Relaxed structures from a DFT study of the aqueous cleavage of the Zr-O bond of Zr(OSiH3)2(OH)-OSiH3 (a cluster model of a silicate of Zr) by HF; 3 further explicit waters

They can include metastable forms and fragments. Learned potentials proposed many of the starting structures.

The reactants' complex (1 F, 17 H, 7 O, 3 Si and 1 Zr atoms, singlet), relaxed in B3LYP-D4 in a continuum of water:
29
pbc="F F F"
O -1.769 -0.785 0.035
Zr 0.442 -0.163 0.146
O 0.87 -1.856 -0.805
Si 0.754 -3.142 -1.799
O 0.531 -0.796 2.026
Si 0.098 -1.345 3.498
O 2.179 0.777 -0.042
Si 3.4 1.741 -0.527
F -2.717 0.571 -1.878
O -2.685 2.648 -0.312
O -0.56 1.723 0.933
O -0.21 0.821 -1.8
H -1.946 -1.735 -0.039
H 1.506 -4.297 -1.241
H 1.313 -2.823 -3.139
H -0.668 -3.547 -1.969
H 1.28 -1.394 4.398
H -0.474 -2.715 3.4
H -0.923 -0.454 4.112
H 3.991 2.456 0.635
H 4.47 0.939 -1.177
H 2.913 2.753 -1.504
H -2.279 -0.33 -0.712
H -2.828 1.886 -0.939
H -3.475 2.676 0.249
H -1.387 2.103 0.498
H -0.698 1.769 1.892
H -1.208 0.787 -1.973
H 0.081 1.731 -1.966

The products' complex (1 F, 17 H, 7 O, 3 Si and 1 Zr atoms, singlet), relaxed in B3LYP-D4 in a continuum of water:
29
pbc="F F F"
O -1.428 1.938 2.033
Zr -1.004 1.268 0.201
O -1.474 -0.695 0.534
Si -2.686 -1.646 1.098
O 0.994 1.178 0.335
Si 2.571 1.307 -0.047
O 0.704 -2.149 -0.056
Si 1.667 -2.574 1.224
F -2.779 1.768 -0.613
O -0.582 3.446 -0.536
O -0.619 0.796 -2.022
O 1.268 -1.006 -2.456
H -2.245 2.297 2.404
H -2.138 -2.982 1.451
H -3.306 -1.047 2.309
H -3.741 -1.824 0.067
H 3.274 2.166 0.946
H 2.752 1.916 -1.392
H 3.23 -0.024 -0.047
H 1.057 -3.69 1.991
H 1.872 -1.428 2.142
H 2.96 -3.015 0.654
H -0.107 -1.606 0.14
H -1.325 4.07 -0.578
H 0.153 3.931 -0.128
H -1.379 0.643 -2.604
H 0.077 0.113 -2.259
H 1.078 -1.631 -3.172
H 1.155 -1.521 -1.62

An intermediate (1 F, 17 H, 7 O, 3 Si and 1 Zr atoms, singlet), relaxed in B3LYP-D4 in a continuum of water:
29
pbc="F F F"
O 1.881 -1.376 0.682
Zr -0.07 -0.268 1.159
O 0.923 1.374 1.694
Si 1.224 2.94 2.031
O -1.919 0.44 1.406
Si -3.317 1.116 0.914
O 0.036 0.174 -0.867
Si 0.616 1.414 -1.761
F 0.122 -1.256 2.9
O -0.543 -2.12 -2.128
O -1.036 -2.281 0.498
O 2.117 -2.623 -1.646
H 2.009 -1.832 -0.203
H 2.227 3.495 1.084
H -0.018 3.751 1.926
H 1.759 3.08 3.412
H -3.678 2.264 1.789
H -4.426 0.125 0.967
H -3.202 1.612 -0.484
H 0.095 2.72 -1.274
H 2.102 1.467 -1.713
H 0.204 1.246 -3.181
H 2.258 -1.962 1.356
H -0.413 -1.178 -1.84
H -1.151 -2.107 -2.881
H -0.711 -3.09 0.922
H -0.983 -2.434 -0.48
H 2.687 -2.155 -2.275
H 1.205 -2.536 -2.008

An intermediate (1 F, 17 H, 7 O, 3 Si and 1 Zr atoms, singlet), relaxed in B3LYP-D4 in a continuum of water:
29
pbc="F F F"
O 1.127 2.089 -2.348
Zr 0.738 0.752 -0.929
O 2.38 0.927 0.21
Si 3.176 0.684 1.61
O -0.477 1.881 0.22
Si -1.645 2.923 0.659
O 0.032 -0.858 0.607
Si -0.947 -0.651 1.951
F 1.422 -0.899 -1.931
O -1.197 0.072 -1.977
O 0.554 -3.08 -0.686
O -1.988 -2.433 -1.58
H 0.728 2.93 -2.605
H 2.699 1.624 2.66
H 4.635 0.903 1.419
H 2.977 -0.703 2.109
H -1.872 2.876 2.128
H -2.932 2.596 -0.016
H -1.275 4.317 0.292
H -0.295 0.307 2.865
H -2.281 -0.158 1.546
H -1.076 -1.978 2.597
H 0.222 -1.79 0.292
H -1.974 0.64 -1.856
H -1.518 -0.87 -1.852
H 1.12 -3.812 -0.397
H 1.087 -2.523 -1.296
H -1.156 -2.876 -1.303
H -2.265 -2.89 -2.39
